First-principles data

Compound & Theory & Mean Bader charge on platinum atoms [e] & Mean Bader charge on manganese atoms [e] & Mean Bader charge on gallium atoms [e] \\
\hline
tetragonal Heusler GaMnPt$_{2}$ & DFT-r2SCAN & -0.86 & 0.99 & 0.72 \\